[OFR2] Cu3Bi (space group R-3m) (remark: doubtful: it includes the strain energy of another functional's geometry): enthalpy of formation = 0.2 eV per atom
[DFT-PBEsol] NbAu4 (space group I4/mmm): enthalpy of formation = -0.1 eV per atom
[SCAN] BiSbO4 (space group Cmmm): enthalpy of formation = -1.4 eV per atom
[MS2] SnCdTe2 (space group R3m) (remark: doubtful: it includes the strain energy of another functional's geometry): enthalpy of formation = -0.1 eV per atom
[hybrid DFT (HSE06)] Y2InC (space group P63/mmc): enthalpy of formation = -0.5 eV per atom
[rMS-RPBEl] VB2 (space group R-3m): enthalpy of formation = -0.6 eV per atom; vs lab value: VB2 (P6/mmm): formation enthalpy -0.70363 eV/atom (298 K)
[PET-OMAD-S (machine-learned potential)] Cd4HgSe2Te3 (space group R3m): enthalpy of formation = -0.4 eV per atom
[DFT-PBEsol] Al2CrTeO8 (space group Cmmm): enthalpy of formation = -2.2 eV per atom
[mBEEF] Ag2GaBiGeO6 (space group C2) (remark: doubtful: it includes the strain energy of another functional's geometry): enthalpy of formation = -1.2 eV per atom
[hybrid DFT (HSE06)] RbReO3Cl (space group P21/m) (remark: doubtful: it includes the strain energy of another functional's geometry): enthalpy of formation = -1.5 eV per atom
[DFT-PBEsol] TaZrCN (space group R-3m): enthalpy of formation = -1.2 eV per atom
[DFT-PBEsol] Co5Pt4Ni (space group P3m1) (remark: doubtful): enthalpy of formation = 0.0 eV per atom
[DFT-PBEsol] Al2In2NPAs2 (space group Aem2): enthalpy of formation = -0.3 eV per atom
[rSCAN] HfNi2As2 (space group I4/mmm) (remark: doubtful: it includes the strain energy of another functional's geometry): enthalpy of formation = -0.5 eV per atom
[BEEF-vdW] IrNi3Cu4 (space group Cmm2): enthalpy of formation = 0.1 eV per atom
[SCAN+rVV10] VMo2C2 (space group R-3m) (remark: doubtful: it includes the strain energy of another functional's geometry): enthalpy of formation = -0.3 eV per atom
[DFT-PBEsol] RbPrO2 (space group R-3m): enthalpy of formation = -2.6 eV per atom
[PET-MAD-S 1.6 (machine-learned potential)] CaMg5Se6 (space group C2/m): enthalpy of formation = -1.6 eV per atom
[OFR2] MnCo3 (space group P-6m2) (remark: doubtful): enthalpy of formation = 0.1 eV per atom
[AM05] Au2Al2C3 (space group R3m): enthalpy of formation = 0.9 eV per atom
[DFT-PBEsol] Ti3Ni13 (space group P-6m2): enthalpy of formation = -0.4 eV per atom
[DFT (r2SCAN)] CaSiH6 (space group R-3): enthalpy of formation = -0.2 eV per atom
[PET-OMat-S (machine-learned potential)] SrHgGeSe4 (space group Ama2): enthalpy of formation = -0.8 eV per atom
[DFT (r2SCAN)] AuCu2AsSe4 (space group P-42m): enthalpy of formation = 0.0 eV per atom